monoclinic ZrO2 (space group P21/c), Sc at the Zr position, charge +1, spin 1, about C1 symmetry, nucleus: O with 1 Sc at 2.19 Å and 2 Zr at 2.19 to 2.30 Å, 2.73 Å from the atom with the most spin by r²SCAN on HSE06 geometries (remark: a lower, rearranged state exists) → quadrupole coupling eQVzz/h of ¹⁷O -11.4 MHz, net spin on the atom (in its Voronoi cell) 0.738 electrons
monoclinic HfO2 (space group P21/c), complex of La at the Hf position and a Li interstitial, charge +1, spin 1/2, about C1 symmetry, nucleus: O with 3 Hf at 2.03 to 2.13 Å, 2.74 Å from the atom with the most spin by r²SCAN on HSE06 geometries (remark: the sign means little, as η is near 1) → quadrupole coupling eQVzz/h of ¹⁷O 0.54 MHz
HfZrO4 (space group Pc), Ga on Hf's site next to N on O's site, polar orthorhombic phase, Hf and Zr in alternate (001) planes, charge +3, spin 1/2, on the O site with 1 Hf and 2 Zr at a mean 2.11 Å, about C1 symmetry, nucleus: O with 1 N at 1.35 Å, 1 Hf at 2.16 Å and 1 Zr at 2.36 Å, 1.35 Å from the atom with the most spin by r²SCAN on HSE06 geometries → quadrupole coupling eQVzz/h of ¹⁷O -12.8 MHz, net spin on the atom (in its Voronoi cell) 0.116 electrons
β-Ga2O3 (space group C2/m), complex of C at the O position and Si at the Ga position, charge 0, spin 1/2, on the Ga site with 4 O at a mean 1.84 Å and the O site with 3 Ga at a mean 1.87 Å, about C1 symmetry, nucleus: O with 1 Si at 1.68 Å and 2 Ga at 2.05 to 2.15 Å, 2.81 Å from the atom with the most spin by r²SCAN on HSE06 geometries → quadrupole coupling eQVzz/h of ¹⁷O -3.05 MHz, net spin on the atom (in its Voronoi cell) 0.015 electrons
low quartz (SiO2), complex of N at the O position and a Na interstitial, charge +1, spin 1/2, about C1 symmetry, nucleus: O with 2 Si at 1.60 to 1.62 Å, 2.68 Å from the atom with the most spin by r²SCAN on HSE06 geometries → quadrupole coupling eQVzz/h of ¹⁷O -4.76 MHz, net spin on the atom (in its Voronoi cell) 0.044 electrons
theta-Al2O3 (space group C2/m), complex of Ga at the Al position and Mg at the Al position, charge +1, spin 1, on the Al site with 4 O at a mean 1.77 Å and the Al site with 6 O at a mean 1.93 Å, about C1 symmetry, nucleus: O with 2 Al at 1.83 to 1.97 Å and 1 Mg at 2.12 Å, with the most spin by r²SCAN on HSE06 geometries → quadrupole coupling eQVzz/h of ¹⁷O -10.0 MHz, net spin on the atom (in its Voronoi cell) 0.621 electrons